Calculated properties

1. amorphous SiO$_2$ with a methylated surface, used as a model of SiOCH, having 2.8 Si-CH$_3$ and 1.4 OH per square nanometer, reaction O-H* + Hf(NMe2)4 → O-Hf(NMe2)3* + HNMe2 (Hf(NMe2)4 = tetrakis(dimethylamido)hafnium), 1.45 nm² supercell, gas pressure 10 Pa: transition-state theory on r2SCAN+rVV10 (remark: this method missed its lab check on sticking probabilities; an upper limit; no saddle was found; one patch of a glass that a learned potential made; the slab may have a lower form) log10 of the reaction probability per collision (250 °C) 0.0